DFT results

| Compound | Symmetry | Case | experiment | Method | Remark | Result |
|---|---|---|---|---|---|---|
| MnP-type tungsten monophosphide | Pnma | biaxially strained by +4.5% in the (001) plane, cell otherwise fixed | - | LDA | - | mean density of states in a window of roughly ±0.2 eV centred on E_F 0.528 states/eV per atom |
| rhombohedral zinc metatitanate | R3c | in the unit cell of ZnSnO₃ | unstrained ZnTiO3 (R-3): band gap 3.06 eV | r²SCAN | - | calculated minimum direct energy gap 3.520 eV |
| rhombohedral Mg₂SeTe | R3m | - | - | r²SCAN | - | a-axis length 4.384 Å; cell parameter along the c axis 21.55 Å; ρ 3.545 g/cm³; mean nearest-neighbour distance 2.634 Å |
| Be2SnZn2S5 | Imm2 | - | - | GGA-PBEsol | - | ΔE_f -0.75 eV per atom |
| orthorhombic Pb₂GeSn | Pmm2 | - | - | r²SCAN | without LO-TO splitting | highest-frequency Γ mode without LO–TO splitting 192 cm^-1 |
| tetragonal RhAg₂Zn₄ | I4/mmm | - | - | PBEsol+DMFT | - | largest screened d-shell local moment in the paramagnetic phase 0.049 μ_B; largest instantaneous d-electron local moment 1.046 μ_B; quasiparticle mass renormalization 1.035 |
| orthorhombic Fr₂S₃ | Cmc2₁ | - | - | GGA-PBEsol | - | bulk modulus K 12 GPa |
| InGa3NAs3 | Pm | - | - | LDA | - | volume 20.1 Å³ per atom |
| cubic perovskite CsHgF₃ | Pm-3m | - | - | GW (G₀W₀@PBE) | - | calculated band-gap energy 2.40 eV |
| orthorhombic NbWCN | Amm2 | - | - | GGA-PBEsol | - | volume 10.5 Å³ per atom |
| orthorhombic Mg₂CrSO₈ | Amm2 | - | - | HSE | - | calculated band-gap energy 3.86 eV |
| orthorhombic NiSc | Cmcm | - | - | r²SCAN | - | mean density of states in a window of roughly ±0.2 eV centred on E_F 0.716 states/eV per atom; mean carrier speed at the Fermi energy 3.454 10⁵ m/s; G_H 30.92 GPa; Young's modulus E in the Hill approximation 84.21 GPa; polycrystalline Poisson's ratio ν (Hill average) 0.362; polycrystalline P-wave velocity 5.203 km s⁻¹ |
| tetragonal ZrWCoSi₂ | I-4m2 | +3% (110) biaxial strain | - | SevenNet-l3i5 (machine-learned potential) | without LO-TO splitting | highest-frequency Γ mode without LO–TO splitting 448 cm^-1 |
| tetragonal ZrNiCu | I4mm | - | - | HSE | - | volume 14.8 Å³ per atom |
| orthorhombic strontium dioxide | Cmcm | - | - | GGA-PBEsol | - | structural energy difference relative to the C2/c form 47.54 meV atom⁻¹ |
| tetragonal BeCaSnSiP₄ | I-4 | - | - | LDA | doubtful | hole effective mass (harmonic mean over directions) 0.515 m0 |
| MgTiPtZn | F-43m | - | - | r²SCAN | - | volume 15.5 Å³ per atom |
| tetragonal LaTi₂InC | P4/mmm | in the unit cell of LaTi₂AlC | - | r²SCAN | - | mean nearest-neighbour distance 2.420 Å; mean distance d_avg of the 12 nearest atoms from the In site 3.241 Å |
| Rh3PtB4 | C222 | - | - | r²SCAN | - | mean density of states in a window of roughly ±0.4 eV centred on E_F 0.575 states/eV per atom; maximum phonon frequency at Γ (simulation cell) 695.3 cm^-1 |
| monoclinic Hf₂Se₃Te | Cm | under an applied pressure of 8 GPa | - | r²SCAN | - | mean density of states in a window of roughly ±0.2 eV centred on E_F 0.110 states/eV per atom |
| rhombohedral Cd₂Au₃Si | R-3m | - | - | GGA-PBEsol | without LO-TO splitting | highest-frequency Γ mode without LO–TO splitting 327 cm^-1 |
| SnSi7 | Cm | - | - | r2SCAN+SOC | - | calculated band-gap energy 0.44 eV |
| rhombohedral Ag₄CaSb₂ | R-3m | - | - | PET-OMAD-S (machine-learned potential) | - | G_H 16.46 GPa; Young's modulus E in the Hill approximation 45.34 GPa; c11 122.0 GPa; c12 58.80 GPa; c13 32.86 GPa; c33 80.80 GPa |
| tetragonal Sc₃ZrCu₂ | P4/mmm | -2.4% (001) biaxial strain | - | HSE | - | mean density of states in a window of roughly ±0.2 eV centred on E_F 0.763 states/eV per atom; strain energy 10.75 meV atom⁻¹; average in-plane stress (σ_xx + σ_yy)/2 (tensile > 0) -3.601 GPa |